When Sb substituting for Pb (next to 5 S and 1 Se) in Pb4S3Se (Fmm2) (1 in 16) is calculated with DFT (PBEsol), the a-axis length is 8.366 Å, the b-axis length is 11.89 Å, the cell length c is 8.465 Å, the mean distance between the dopant and its 6 nearest neighbours is 2.849 Å and the relative change in volume per atom is -0.386 %.

When Cu substituting for Si (next to 8 Mo and 2 Si) in Mo5Si3 (C2/c) (1 in 12) is calculated with HISS, the D(E) averaged from about 0.4 eV below to about 0.4 eV above E_F is 0.412 states/eV per atom.

We ran r2SCAN meta-GGA on GeHg2O6Si (R-3) and found that its hole effective mass (harmonic mean over directions) is 2.116 m0, its median optical transition energy is 9.040 eV and its mixing energy relative to HgGeO3 and HgSiO3 in the R-3c structure is -1.230 meV per atom.

We ran HSE12s on the neutral Al_Hf defect in AlCu2Hf (P63/mmc) (32-atom host supercell) and found that its D(E) averaged from about 0.4 eV below to about 0.4 eV above E_F is 0.311 states/eV per atom.

When the (100) surface of Mg4AgCu (I422) (16.2 Å film) is calculated with r2SCAN meta-GGA, the work function φ is 3.55 eV.

We ran SevenNet-0 (machine-learned potential) on the neutral Va_Zr defect in MgOSc2Zr (P4/mmm) (40-atom simulation cell, with respect to the elemental phases) and found that its ΔE_f is 0.82 eV.

When Hf2N3V (P-3m1) is calculated with LAK (remark: doubtful), the D(E) averaged from about 0.4 eV below to about 0.4 eV above E_F is 0.514 states/eV per atom.

We ran r²SCAN+D3(BJ) on HfSe3Te3Zr2 (Cm) and found that its D(E) averaged from about 0.2 eV below to about 0.2 eV above E_F is 0.139 states/eV per atom.

When the neutral Va_Ir defect in AlIr2Mg2 (Immm) (30-atom simulation cell, with respect to the elemental phases) is calculated with r2SCAN meta-GGA, the ΔE_f is 1.88 eV.

We ran WC on a (11-20)-oriented surface of KRhSe2 (R3m) (7.7-Å-thick slab) and found that its electron affinity (EA) is 3.12 eV.

We ran TASK on PdPtS6Si2 (Cm) and found that its energy at which optical absorption first reaches 10 per micrometre is 2.751 eV, its reflectivity at 589 nm is 24.42 %, its index of refraction at 589 nm is 2.948, its Im(ñ) at 589 nm is 0.120, its index of refraction at 193 nm is 2.385 and its Im(ñ) at 193 nm is 1.153.

When the neutral Va_N defect (next to 3 Sc and 1 Sn) in N4Sc2SnZn (Pm) (32-atom host supercell) is calculated with DFT (PBEsol) (remark: doubtful: the moment doesn't fit the electron count, so bands are partly filled on this k-mesh), the total spin magnetic moment of the cell is 0.824 μ_B and the largest local magnetic moment (spin contribution) is 0.052 μ_B.

We ran HSE06 hybrid DFT on a (010)-oriented surface of Hg3SSe2 (Cc) (19.3-Å-thick slab) and found that its E_vac − E_VBM is 5.78 eV.

We ran HSE06 hybrid DFT on the Au_Ru defect in Al3Ru2 (I4/mmm) (1 out of 18) (remark: doubtful: it includes the strain energy of another functional's geometry) and found that its substitution energy E_sub is 0.88 eV.

We ran DFT (PBEsol) on a (11-20)-oriented surface of MgNi2Si2Y (P-3m1) (8.1-Å-thick slab) and found that its work function φ is 4.20 eV.

When a (100)-oriented surface of PPd2Sn (Pnma) (13.8-Å-thick slab) is calculated with r²SCAN+SOC, the calculated energy band gap is 0.00 eV.

We ran DFT (PBEsol) on a (101)-oriented surface of Pt3Rh2 (I4/mmm) (8.1-Å-thick slab) and found that its surface energy is 2.47 J/m^2.

We ran r2SCAN meta-GGA on a neutral Sr vacancy (site 2 of 3) in Sr3Mn2FeO9 (P3m1) (45-atom cell) and found that its average outward movement of the atoms coordinating the defect site is 0.069 Å and its max. displacement of host atoms is 0.101 Å.

We ran r2SCAN meta-GGA on CaGa2In2Ti2 (Imm2) and found that its cell volume per atom is 20.0 Å^3/atom.

When the N_O defect (next to 3 Lu) in LuO6ScY2 (P-6m2) (1 out of 18) is calculated with GAM, the total spin magnetic moment of the cell is 1.001 μ_B and the largest local magnetic moment (spin contribution) is 0.516 μ_B.

We ran r²SCAN+D4 on Sb substituting for S in In2S3 (R-3c) (1 in 24) and found that its substitution energy E_sub is 2.95 eV.

We ran HSE06+D3 on Bi2BrI3La2O4 (I4mm) and found that its energy at which optical absorption first reaches 10 per micrometre is 4.073 eV, its reflectivity at 589 nm is 16.21 %, its index of refraction at 589 nm is 2.348, its Im(ñ) at 589 nm is 0.000, its index of refraction at 193 nm is 2.339 and its Im(ñ) at 193 nm is 1.533.

When C2Nb2TaV (P3m1) is calculated with MACE-MPA-0 (machine-learned potential), the compression modulus is 246 GPa.

When a neutral Rh interstitial in La2Rh4AuAs3 (P-4m2) (30-atom cell, from the pure elements) is calculated with r²SCAN+SOC (remark: doubtful: it includes the strain energy of another functional's geometry), the ΔE_f is 1.66 eV.